| Crystal | Symmetry | Functional | Remark | Result |
|---|---|---|---|---|
| Ir2ZnGa | P4/mmm | r2SCAN | - | mean atomic volume 13.6 Å³ per atom |
| HfNi2Si2 | I4/mmm | PBEsol | - | intrinsic resistivity at 300 K 12.0 μΩ cm |
| V4In2CO | P-3m1 | r2SCAN | - | ρab (phonon-limited, 300 K) 59.34 μΩ cm; phonon-limited resistivity along the c axis at room temperature 71.68 μΩ cm; electron-phonon mass enhancement parameter λ 0.513; 300 K electron mean free path 4.033 nm |
| TaRu2 | Cmmm | HSE12 | - | mean atomic volume 14.8 Å³ per atom |
| Ca2PtNiGe2 | P-4m2 | AM05 | - | formation energy per atom -0.64 eV atom⁻¹ |
| Zr2AlC | R3m | WC | - | DOS near EF (about ±0.4 eV) 0.484 states/eV per atom |
| Pb2SnSSe2 | P-3m1 | BEEF-vdW | doubtful | electron effective mass 0.14 m_0 |
| CaFeOTe | P21/m | PBEsol+SOC | - | magnetic moment per atom 0.00 μB/atom |
| Cd3Sn3Se5Te | P3m1 | evGW0@r2SCAN | - | calculated band gap 1.13 eV |
| BaCO3 | Ama2 | HSE06 | - | calculated band gap 6.00 eV |
| Mn5Si | Cmmm | PBEsol | - | crystallographic density Dx 7.913 g/cm3; ⟨dNN⟩ 2.388 Å; length of lattice vector a 3.868 Å; length of lattice vector b 8.482 Å; c-axis lattice parameter 3.873 Å; ⟨d⟩ from the Mn site to its 12 NNs 2.509 Å |
| HfSSe | P3m1 | r2SCAN+D3(BJ) | - | formation energy per atom -1.72 eV atom⁻¹ |